First-principles data

CH3CH(CH2)CH3 adlayer on Al-terminated tetragonal D0₂₃ ZrAl3(110), surface cell area 1.47 nm² | RPBE//rev-vdW-DF2 (remark: not checked against measurements; the surface itself rearranges; may be far too high, as forms that rebuild the surface were set aside) | ΔE_f per adsorbate at 6.1 nm^-2 vs. CH4(g) and H2(g), mean: 4.61 eV
surface-bound SiH on the (100) facet of iridium, surface cell area 1.19 nm² | rev-vdW-DF2 | ΔE_f per adsorbate at 0.8 nm^-2 vs. SiH4(g) and H2(g), mean: -2.98 eV | ΔE_f per adsorbate at 2.5 nm^-2 vs. SiH4(g) and H2(g), mean: -3.01 eV | ΔE_f per adsorbate at 5.0 nm^-2 vs. SiH4(g) and H2(g), mean: -3.05 eV | ΔE_f per adsorbate at 7.6 nm^-2 vs. SiH4(g) and H2(g), mean: -2.92 eV | ΔE_f per adsorbate at 8.4 nm^-2 vs. SiH4(g) and H2(g), mean: -2.78 eV | ΔE_f per adsorbate at 10.1 nm^-2 vs. SiH4(g) and H2(g), mean: -2.54 eV
an adlayer of SiF on Si/Ti-terminated Ti5Si3(0001), 1.44 nm² cell | r²SCAN+rVV10//rev-vdW-DF2 (remark: not checked against measurements; run without spin, with rev-vdW-DF2's change with spin added) | mean formation energy per adsorbate at 9.7 per nm², referenced to HF(g), SiH4(g) and H2(g): -1.57 eV | mean formation energy per adsorbate at 12.5 per nm², referenced to HF(g), SiH4(g) and H2(g): -1.47 eV | mean formation energy per adsorbate at 13.2 per nm², referenced to HF(g), SiH4(g) and H2(g): -1.45 eV | mean formation energy per adsorbate at 14.6 per nm², referenced to HF(g), SiH4(g) and H2(g): -1.35 eV
RhCp-covered Rh (100) surface, surface cell area 1.16 nm² | RPBE//rev-vdW-DF2 (remark: not checked against measurements; at best metastable in rev-vdW-DF2; lies above a mixture of thinner and denser layers in rev-vdW-DF2) | mean formation energy per adsorbate at 4.3 per nm², against Rh(s), CH4(g) and H2(g): 7.05 eV
adlayer of dmap on Al-terminated NiAl(100), 1.49 nm² cell, dmap: 1-dimethylamino-2-propoxide | optB88-vdW//rev-vdW-DF2 (remark: not checked against measurements) | integral formation energy per adsorbate at 0.7 nm⁻² coverage, vs. CH4(g), H2O(g), NH3(g) and H2(g): 1.60 eV | integral formation energy per adsorbate at 1.3 nm⁻² coverage, vs. CH4(g), H2O(g), NH3(g) and H2(g): 1.68 eV | integral formation energy per adsorbate at 2.0 nm⁻² coverage, vs. CH4(g), H2O(g), NH3(g) and H2(g): 1.77 eV | integral formation energy per adsorbate at 2.7 nm⁻² coverage, vs. CH4(g), H2O(g), NH3(g) and H2(g): 1.92 eV | integral formation energy per adsorbate at 3.3 nm⁻² coverage, vs. CH4(g), H2O(g), NH3(g) and H2(g): 2.18 eV | integral formation energy per adsorbate at 4.0 nm⁻² coverage, vs. CH4(g), H2O(g), NH3(g) and H2(g): 2.32 eV
CN adsorbed on the η2-phase CuAl (001) surface, Al/Cu-terminated, in the b < c < a cell setting, surface cell area 1.23 nm² | optB88-vdW//rev-vdW-DF2 (remark: not checked against measurements; lies above a mixture of thinner and denser layers in rev-vdW-DF2) | mean formation energy per adsorbate at 4.9 per nm², referenced to CH4(g), NH3(g) and H2(g): 1.96 eV